HSE predicts that a neutral nitrogen interstitial defect in rhombohedral BaCa (R-3m) (32-site supercell, μ_Ca at the Ca-rich limit) (remark: doubtful: it includes the strain energy of another functional's geometry) has a formation enthalpy of -1.4 eV.
GGA-PBEsol predicts that monoclinic ZrTa2WC4 (C2/m) has a Debye temperature derived from elastic moduli of 600.5 K.
HISS gives a (1 1 0)-oriented surface of tetragonal NbRhAu (I4mm) (7.1 Å thick layer) a N(E) within ~0.2 eV of EF of 0.500 states/eV per atom.
r²SCAN predicts that a ruthenium dopant on a nickel site in perovskite LaNiO3 (R-3c) (Ru doping level: 12.5%) has a length of lattice vector a of 5.512 Å, a unit-cell parameter c of 13.18 Å, a mean dopant-site bond length (CN = 6) of 1.940 Å and a per-atom volume change ΔV/V0 of 2.658 %.
GGA-PBEsol predicts that Ga substituting for Ge in Cu2CoGeS4 (I-42m) (1 in 4) (remark: not the ground state) has a substitution energy of -0.8 eV.
HSE gives SnSi3CGe3 (Amm2) a N(E) within ~0.2 eV of EF of 0.200 states/eV per atom.
r²SCAN predicts that the neutral cadmium vacancy in rhombohedral CdOsF6 (R-3) (calculated in a cell of 32 atoms) has an average displacement of first-nearest-neighbor atoms away from the defect site of 0.093 Å and a maximum atomic displacement in the host lattice of 0.096 Å.
r²SCAN predicts that a neutral N vacancy (next to 1 Nb and 3 Ta) in Ta3NbC2N2 (P3m1) (32-atom cell, from the pure elements) has a formation enthalpy of 2.1 eV.
HSE12 gives a (100) film of CaRuP (about 12 Å thick (on the ordered crystal's own axes), with Sr for the outermost Ca) a work function φ of 2.8 eV.
vdW-DF3-opt2 gives a 2D slab of trigonal Zr2TiSe6 (P-31m) (1 ML) an electron affinity of 5.5 eV.
GGA-PBEsol predicts that a neutral fluorine interstitial defect in cubic Rb4MoS4 (P-43m) (calculated in a cell of 36 atoms) has a total magnetization of the cell of 7 μ_B and a largest single-site spin moment (m_max) of 1.129 μ_B.
LDA predicts that a sheet of BiInSb2Se6 (Cm) (1 layer) (remark: doubtful) has an electron affinity of 5.0 eV.
HSE gives a (1 1 0)-oriented surface of cubic Ca2AuGa (Fm-3m) (5.1 Å thick layer) a calculated band gap Eg of 0.0 eV.
r2SCAN+SOC predicts that Al substituting for Zn in Zr5ZnSn3 (P63/mcm) (1 in 4) (remark: doubtful: it includes the strain energy of another functional's geometry) has a substitution energy of -0.2 eV.
MS0 gives hexagonal PtCu6Zn (P-6m2) a N(E) within ~0.4 eV of EF of 0.345 states/eV per atom.
rMS-RPBEl gives HfZr2TiS2O6 (C2) (remark: doubtful) a me* of 5.54 mₑ.